First-principles data

CuAgB2O4 in C2, #5
functional: HSE06+D3
average distance between Ag and its 2 nearest neighbours: 2.094 Å
average distance between Cu and its 2 nearest neighbours: 1.953 Å

Fr2Ag5AuS4 in C2/m, #12
functional: DFT (PBEsol)
average distance between Ag and its 2 nearest neighbours: 2.364 Å
average distance between Au and its 2 nearest neighbours: 2.322 Å

Cs2Li3AgCl4I2 in P1, #1
functional: r2SCAN meta-GGA
average distance between Ag and its 2 nearest neighbours: 2.582 Å

CuAgCdGeS2Te2 in P1
functional: HSE06 hybrid DFT
average distance between Ag and its 2 nearest neighbours: 2.550 Å

Cs4AgAuPAs in Cm
functional: r2SCAN meta-GGA
average distance between Ag and its 2 nearest neighbours: 2.490 Å
average distance between Au and its 2 nearest neighbours: 2.458 Å

Na2LiAgAu2C6 in C2, #5
functional: r2SCAN meta-GGA
average distance between Ag and its 2 nearest neighbours: 2.034 Å

AgBiO2 in C2/m, #12
functional: HSE06 hybrid DFT
average distance between Ag and its 2 nearest neighbours: 2.064 Å